Calculated properties

With DFT-r2SCAN, we obtain for the (210) face of orthorhombic BaSi2 a surface energy γ of 0.5 J/m2.